- MnP-type NiSi, dilute Ge solute: DFT-r2SCAN (remark: it replaces Si) solution energy E_sol at solute saturation 0.21 eV, volume change ΔV 2.5 Å³ per solute atom
- BaHfN2 (P4/nmm), K on Ba's site: r²SCAN with HSE06 band edges acceptor ionization energy (0/-1) 0.02 eV, Ec − ε(0/-1) 2.27 eV